First-principles data

Compound & Space group & Method & Remark & Formation energy [eV per atom] \\
\hline
Ca4SOF4 & No. 12 & r²SCAN+D3(BJ)-ATM & doubtful: it includes the strain energy of another functional's geometry & -3.6 \\
LaInGe (lanthanum indium germanide) & No. 156 & GGA-PBEsol & - & -0.6 \\
In5Al2As4Sb3 & No. 160 & vdW-DF2 & doubtful: it includes the strain energy of another functional's geometry & -0.2 \\
Mg2Zn6S5Se3 & No. 156 & GGA-PBEsol & - & -0.9 \\